## CoNi2Cu [Fm-3m]
r²SCAN results
net magnetic moment μ: 0.8 μ_B/atom

## MoTcBr7 [C2/m]
r2SCAN+rVV10 results
computed band gap: 0.3 eV